Calculated properties

According to PBEsol, an ultrathin sheet of GeSc2Te4 (uniaxially strained by +2.4% along a shortest lattice vector) has an ionisation energy of 5.33 eV.

At the MS2 level, ordered In0.5Al0.5P (P-4m2) shows a formation energy of -0.47 eV/atom.